Calculated properties

When an O atom (bonded to 1 Ga and 3 Zn; 3.12 Å from the defect) at an O vacancy holding one H (charge +1; as H on metal; the missing O was bonded to 1 In and 3 Zn; nearest metals Zn at 1.9 Å, Zn at 1.9 Å, Zn at 1.9 Å, In at 2.4 Å and Zn at 3.4 Å) in amorphous In-Ga-Zn oxide (In:Ga:Zn = 1:1:4) is calculated with HSE06 on r²SCAN geometries (remark: such values missed their lab check; a learned potential made the glass), the oxygen-17 quadrupolar coupling C_Q is 2.57 MHz. When an O atom (bonded to 1 Ga and 3 Zn; 3.98 Å from the defect) at interstitial H (charge -1; as a hydroxyl; nearest metals Ga at 2.4 Å, Zn at 2.6 Å, In at 2.7 Å, In at 2.7 Å and Zn at 3.0 Å) in non-crystalline In–Ga–Zn oxide with [In]:[Ga]:[Zn] = 1:3:6 is calculated with r2SCAN meta-GGA (remark: not checked against measurements; a learned potential made the glass; metals trap two of the electrons, and in HSE06 such forms are almost never as stable as charge +1; without the cell's charged background, about 0.2 eV higher per unit of positive charge; with the core hole its sign may differ), the initial-state O 1s core-level binding energy shift relative to the O average in the defect-free film is 0.40 eV and the initial-state O 1s core-level binding energy shift relative to the same atom in the defect-free structure is 0.04 eV. When the band of the Si-O stretch of OH bonded to Si (mixed with the motion of the slab's own bonds; 2 modes per cell) at the reacting site after the step O-H* + Si(nPr)(OMe)3 → O-Si(nPr)(OMe)2* + MeOH on amorphous SiO2 with 4.1 OH/nm² (simulation cell of 1.5 nm²) is calculated with rev-vdW-DF2 (remark: not checked against measurements; one small patch, and a learned potential made the glass; the product may have lower forms; less sure, as it couples to atoms that were held), the IR intensity per cell with the field normal to the surface is 87 km/mol. We ran optB88-vdW//r²SCAN+rVV10 on the reaction Mo(NtBu)2(NMe2)2 → Mo(NtBu)2(NMe2)* + NMe2* (Mo(NtBu)2(NMe2)2 = bis(tert-butylimido)bis(dimethylamido)molybdenum) at a full inhibitor layer of butylphosphonic acid (bound by BuPO3H2 → PC4H10O3* + ½ H2; 5.6 per nm²), less one molecule per cell, on clean (100) surface of TiN (supercell area of 1.78 nm²) (remark: not checked against measurements; from a constrained structure, not a true saddle) and found that its TS energy relative to separated reactants is 6.29 eV, its ΔE‡ (from the adsorbed state) is 7.35 eV and its ΔE_TS, inhibited minus uninhibited surface, each at its best site is 8.91 eV.